Crystal  System  Theory  Remark  Bader effective charge of nitrogen in the ground state [e]  Final-state partial charge on N from Bader analysis, including the charge of the core hole [e]
β-Si₃N₄(0001) surface with 6.0 NH₂ and 6.0 NH groups per nm²  surface N atom (bonded to 2 H and Si, and to C of the adsorbate; donating 2 H bonds to N; 0.1 Å below the adsorbate-free surface's top heavy atom) beside intact adsorbed hexafluoroacetylacetone (enol), adsorbate coverage of 0.67 per nm²  r2SCAN on r2SCAN+rVV10 geometries  at best metastable, as a reacted form is lower  -1.44  -1.37